Simulation summary

Crystal, Symmetry, Case, Theory, Computed band gap [eV]
NaAs, P212121, under 3 GPa, HSE06@PBE, 1.2
Sc2Ru3Ni3C2, P-4m2, -1% biaxial strain in the (001) plane, DFT (PBE), 0.0